First-principles data

the aqueous equilibrium [Ba(C3H2O4)(H2O)6] ⇌ [Ba(C3H2O4)(OH)(H2O)5]⁻ + H⁺, ligand, in any protonation state: malonate
functional: ωB97M-V/SMD//B3LYP-D4 with 12 explicit outer waters
remark: this method missed its lab check; the method's mean absolute error on like measurements is 1.6 log units; a species may have a lower form
pKa at 25 °C: 13.3
standard Gibbs energy of reaction at 25 °C: 76.0 kJ/mol

breaking of the Si-N bond by HF₂⁻(aq) in SiN_x modeled as the cluster Si(OH)₃-NH₂, no further explicit waters, etchant at 1 mol/L, associative path
functional: ωB97M-V/SMD//B3LYP-D4
remark: this method missed its lab check; with so few waters the barrier may be far off; ωB97M-V's Si-N barriers are far below those from measured etch rates
gas-phase electronic part of the Gibbs energy barrier at 25 °C: 37.5 kJ/mol
continuum solvation part of the Gibbs energy barrier at 25 °C: 1.0 kJ/mol
zero-point part of the Gibbs energy barrier at 25 °C: 6.3 kJ/mol
thermal enthalpy part of the Gibbs energy barrier at 25 °C: -1.4 kJ/mol
entropic (-TΔS) part of the Gibbs energy barrier at 25 °C: 5.0 kJ/mol